First-principles data

Compound & Symmetry & System & Theory & Remark & Result & measured \\
\hline
MnFe₅P & P4/mmm & - & hybrid DFT (HSE06) & doubtful: the cell isn't fully relaxed & formation energy -0.01 eV/atom & - \\
Cu₄Hg₂SiGeS₈ & Pm & - & DFT (r2SCAN) & without LO-TO splitting & highest optical phonon frequency at Γ 501 cm^-1 & - \\
AlBN₂ & Pmn2₁ & -1% (001) biaxial strain & DFT (r2SCAN) & - & longest N bond length in the first coordination shell 1.861 angstrom; ε_zz (z normal to the (001) plane) 0.643 % & - \\
aluminum nitride & Fm3̄m & uniaxially strained by -0.8% along [111] & DFT (r2SCAN) & - & a 4.025 angstrom; density ρ 4.176 g/cm^3; average nearest-neighbor distance ⟨d_NN⟩ 2.012 angstrom; shortest bond length from Al to its first coordination sphere 2.012 angstrom; longest Al bond length in the first coordination shell 2.012 angstrom; mean ε_trans 0.055 % & unstrained AlN (P63mc): density 3.257 g/cm³; unstrained AlN (rock-salt (B1), Fm-3m): a = 4.045 Å (X-ray powder diffraction) \\